Q: What does r²SCAN give for Y₂Ni₄Si₂AsP (Amm2)?
A: The average distance d_avg from As to the 5 nearest atoms is 2.391 Å.

Task: estimate the GGA-PBEsol result for Li₂Ni₄As₃P (Amm2).
Answer: average distance d_avg from As to the 5 nearest atoms 2.333 Å